Calculated properties

crystal, space group, case, method, remark, result
GeO₈Sn₃, "C2/m, no. 12", -, r²SCAN, -, "softest optical mode frequency at q = 0 (negative if unstable) 124.6 1/cm; κ_l,avg (300 K) 26.60 W/mK; average lattice thermal conductivity of the isotopically pure crystal at 300 K 27.66 W/mK"
Au₃Nb, "P4/nmm, no. 129", at the lattice parameters of VAu₃, PBEsol, -, softest optical mode frequency at q = 0 (negative if unstable) -203.2 1/cm
Pd₅TiZn, "P4/mmm, no. 123", -, PET-OMat-S (machine-learned potential), -, softest optical mode frequency at q = 0 (negative if unstable) 93.44 1/cm
MgS₂Sn, "P6₃mc, no. 186", -, LDA, -, softest optical mode frequency at q = 0 (negative if unstable) 24.50 1/cm
"magnetite (iron(II,III) oxide)", "Fd3̄m, no. 227", at 15 GPa, PBEsol, "doubtful: the run may have ended in a false, metastable or unconverged electronic or spin state", softest optical mode frequency at q = 0 (negative if unstable) 166.4 1/cm
Pt₂Sc₃, "P3̄m1, no. 164", -, PBEsol, -, softest optical mode frequency at q = 0 (negative if unstable) 95.09 1/cm
AlTa₂Zn, "Amm2, no. 38", -, r²SCAN, -, softest optical mode frequency at q = 0 (negative if unstable) 77.77 1/cm
AsBaCa₂P, "P4mm, no. 99", -, PBEsol, -, softest optical mode frequency at q = 0 (negative if unstable) 36.12 1/cm; average electronic part of the relative permittivity 6.602; isotropically averaged refractive index n(λ → ∞) 2.570
AgLiZr, "P4/nmm, no. 129", -, PBEsol, -, softest optical mode frequency at q = 0 (negative if unstable) 55.00 1/cm
CdHgS₄Zn₂, "Cm, no. 8", at 6 GPa, Stillinger-Weber (force field), -, softest optical mode frequency at q = 0 (negative if unstable) 73.15 1/cm
Ba₂CaH₆, "Fm3̄m, no. 225", -, vdW-DF3-opt2, -, softest optical mode frequency at q = 0 (negative if unstable) -252.8 1/cm
In2B3As2Sb3, Imm2, -, PET-MAD-S 1.6 (machine-learned potential), -, softest optical mode frequency at q = 0 (negative if unstable) 39.62 1/cm
Cl₆CsFr₂K₃, "C2/m, no. 12", -, PET-MAD-S 1.6+D3(BJ) (machine-learned potential), -, softest optical mode frequency at q = 0 (negative if unstable) 39.09 1/cm
Nb₂Pt, "I4/mcm, no. 140", at 12 GPa, PBEsol, -, softest optical mode frequency at q = 0 (negative if unstable) 88.45 1/cm
Br₂HK, "R3̄m, no. 166", under uniaxial strain of -1.2% in the [11̄00] direction, PET-OMat-S (machine-learned potential), -, softest optical mode frequency at q = 0 (negative if unstable) 50.76 1/cm
Hf₂Mo, "Cmcm, no. 63", -, MACE-MPA-0 (machine-learned potential), -, softest optical mode frequency at q = 0 (negative if unstable) 71.91 1/cm
Li4OI2, I4/mmm, -, r²SCAN, -, softest optical mode frequency at q = 0 (negative if unstable) 60.59 1/cm; average electronic part of the relative permittivity 3.644; isotropically averaged refractive index n(λ → ∞) 1.909; linear birefringence (e-ray index minus o-ray index) -0.033
C₂N₂Na₂OS, "Pm, no. 6", -, rVV10, -, softest optical mode frequency at q = 0 (negative if unstable) 48.71 1/cm
AlPtSr₂, "R3m, no. 160", under uniaxial strain of -2% in the [112̄0] direction, r²SCAN, -, softest optical mode frequency at q = 0 (negative if unstable) 65.22 1/cm
HfIrRhSn, "F4̄3m, no. 216", -, HSE06, -, softest optical mode frequency at q = 0 (negative if unstable) 37.45 1/cm
F₂KRb, "R3̄m, no. 166", -, PBEsol, -, softest optical mode frequency at q = 0 (negative if unstable) 88.84 1/cm; average electronic part of the relative permittivity 2.091; isotropically averaged refractive index n(λ → ∞) 1.446; linear birefringence (e-ray index minus o-ray index) -0.002
LiScSTe, P3m1, on the lattice of LiLuSTe, MACE-MPA-0 (machine-learned potential), -, softest optical mode frequency at q = 0 (negative if unstable) 84.60 1/cm
CuNiZn, "Imma, no. 74", -, PET-OMat-S (machine-learned potential), -, softest optical mode frequency at q = 0 (negative if unstable) -53.53 1/cm
BaSrLa2Ag8, Immm, -, PBEsol, -, softest optical mode frequency at q = 0 (negative if unstable) 24.50 1/cm
Ge₄O₉Zn, "C2, no. 5", -, MACE-MPA-0 (machine-learned potential), -, softest optical mode frequency at q = 0 (negative if unstable) -95.72 1/cm
CoMoTa₂, "P4/mmm, no. 123", -, BEEF-vdW, -, softest optical mode frequency at q = 0 (negative if unstable) 87.70 1/cm
AlAs₂In₂N, "I4̄m2, no. 119", -, PBEsol, -, softest optical mode frequency at q = 0 (negative if unstable) 59.98 1/cm
Ca₂LiNS, "P4/mmm, no. 123", -, LDA, -, softest optical mode frequency at q = 0 (negative if unstable) 88.26 1/cm
L12 Rh₃V, -, under uniaxial strain of +1.5% in the [111] direction, MACE-MPA-0 (machine-learned potential), -, softest optical mode frequency at q = 0 (negative if unstable) 101.1 1/cm
LiSc2TaO6, R3, +2.25% biaxial strain in the (0001) plane, PBEsol, -, softest optical mode frequency at q = 0 (negative if unstable) 151.7 1/cm
La2NiTe, R-3m, -, r²SCAN, -, softest optical mode frequency at q = 0 (negative if unstable) 57.67 1/cm
PbCd3Se3Te, Pmm2, +3% biaxial strain in the (010) plane, PBEsol, -, softest optical mode frequency at q = 0 (negative if unstable) 24.26 1/cm; average electronic part of the relative permittivity 7.920; isotropically averaged refractive index n(λ → ∞) 2.814